Simulation summary

DFT-HSE06 run on Hf2TiN(100) slab in Immm, orthorhombic, t_film = 11.3 Å finished: D(E) averaged from about 0.2 eV below to about 0.2 eV above EF = 0.655 states/eV per atom
DFT-r2SCAN run on V4CrRh in P2/m, monoclinic finished: D(E) averaged from about 0.4 eV below to about 0.4 eV above EF = 0.685 states/eV per atom
DFT-HSE06 run on B2 ScPd, Cd on the Pd site (Cd_Pd), 1 of 16 replaced finished: D(E) averaged from about 0.4 eV below to about 0.4 eV above EF = 0.511 states/eV per atom
HSE12s run on Ba2LaAg6 in P6/mmm finished: theoretical energy gap = 0.00 eV
DFT-PBEsol run on RbCdInI5Br in P1, triclinic finished: formation energy from the elements = -0.96 eV atom⁻¹
DFT-PBEsol run on Pb5SnSe5S in Pm, monoclinic finished: enthalpy of mixing ΔH_mix from the P2/m end members Pb5SnS6 and Pb5SnSe6 = 3.915 meV per atom
DFT-r2SCAN run on Cd2ZnS3 in Cm, P substituting for S (site 5 of 6), 1 in 18 finished: total spin moment per cell = 0.997 μ_B, largest atomic spin magnetic moment = 0.291 μ_B
DFT-r2SCAN run on ordered Zr1.5Ti0.5Ni2InSb in C2, monoclinic finished: enthalpy of mixing ΔH_mix from the I-42d end members Ti2Ni2InSb and Zr2Ni2InSb = 11.63 meV per atom
DFT-r2SCAN run on Ti2Nb2C3N(11-20) slab in R-3m, rhombohedral, t_film = 4.6 Å finished: work function = 3.83 eV
DFT-HSE06 run on HgZn5S6 in P3m1, trigonal, P on the S site (P_S) (site 5 of 6), 1 of 24 replaced (remark: doubtful) finished: total spin moment per cell = 0.000 μ_B, largest atomic spin magnetic moment = 0.000 μ_B
DFT-r2SCAN run on Y5Au4Al(101) slab in P4/mmm, tetragonal, t_film = 3.5 Å finished: theoretical energy gap = 0.00 eV
DFT-PBEsol run on Fe4B3 in C2/c, (001) surface, 7.4 Å film finished: work function = 4.64 eV